HfTaN2 (C2, monoclinic) | GGA-PBEsol | DOS within ~0.4 eV of E_F: 0.320 states/eV per atom
CuMnOS (Pm) | BLYP | DOS within ~0.4 eV of E_F: 0.325 states/eV per atom | largest local spin magnetic moment μ_spin: 3.729 Bohr magnetons
Ta3AlC2 (P63/mmc), -2.25% uniaxial strain along [0001] | GGA-PBEsol | DOS within ~0.4 eV of E_F: 0.225 states/eV per atom | E_strained − E_unstrained: 7.337 meV/atom | uniaxial normal stress (compression negative): -7.457 GPa
B3N2Sb (C2/m, monoclinic) | r²SCAN+rVV10 | DOS within ~0.4 eV of E_F: 0.090 states/eV per atom